Task: estimate the MS0 result for a (0001) film of Fe (about 8 Å thick, with Ni for the outermost Fe).
Answer: magnetization M 1.69 μ_B/atom

Task: estimate the HISS result for a thin (100)-oriented layer of CaGa$_{2}$Ni$_{2}$ (approximately 8 Å thick, with Eu on the outermost Ca sites).
Answer: magnetization M 0.76 μ_B/atom

Q: What does DFT (PBEsol) give for CaFeO2 in P4/mmm?
A: The magnetization M is 1.00 μ_B/atom.

Q: What does PBEsol+SOC give for the (111) I$_{6}$MnRb$_{2}$ surface in Fm$\bar{3}$m (t$_{film}$ = 12.8 Å)?
A: The magnetization M is 0.35 μ_B/atom.

Q: What does r2SCAN meta-GGA give for CrHf$_{2}$N$_{4}$Zr in Pmmm?
A: The magnetization M is 0.36 μ_B/atom.

Task: estimate the optB88-vdW result for the (001) surface of MnAu2Sn6 in Immm (21.4 Å film).
Answer: magnetization M 0.27 μ_B/atom

Q: What does r2SCAN meta-GGA give for CeMg in Pm$\bar{3}$m (remark: doubtful)?
A: The magnetization M is 0.49 μ_B/atom.

Q: What does HSE06 hybrid DFT give for the (110) surface of FePtCu2 in P4mm (9.5 Å film)?
A: The magnetization M is 0.90 μ_B/atom.

Task: estimate the r2SCAN meta-GGA result for the (110) Cr$_{4}$FeNb$_{5}$ surface in P4/mmm (t$_{film}$ = 6.5 Å).
Answer: magnetization M 0.79 μ_B/atom

Task: estimate the BEEF-vdW result for the (100) MnNi$_{3}$ surface in I4/mmm (t$_{film}$ = 3.5 Å) (remark: not the ground state).
Answer: magnetization M 1.49 μ_B/atom

Q: What does HSE06 hybrid DFT give for BaLa$_{2}$O$_{8}$SrV$_{2}$ in Amm2?
A: The magnetization M is 0.29 μ_B/atom.

Task: estimate the HISS result for the (010) Gd$_{2}$O$_{7}$Si$_{2}$ surface in P2$_{1}$/c (t$_{film}$ = 11.0 Å).
Answer: magnetization M 1.27 μ_B/atom

Q: What does r2SCAN meta-GGA give for Al$_{3}$U in Pm$\bar{3}$m (remark: not the ground state)?
A: The magnetization M is 0.67 μ_B/atom.

Q: What does r2SCAN meta-GGA give for the (10$\bar{1}$0) GdLa$_{2}$O$_{3}$ surface in P$\bar{3}$m1 (t$_{film}$ = 12.2 Å)?
A: The magnetization M is 1.20 μ_B/atom.

Task: estimate the PBEsol+SOC result for the (110) CoCu$_{2}$Ru surface in P4/mmm (t$_{film}$ = 3.5 Å).
Answer: magnetization M 0.74 μ_B/atom

Q: What does B3LYP give for CsCrTe2 in C2/m?
A: The magnetization M is 0.75 μ_B/atom.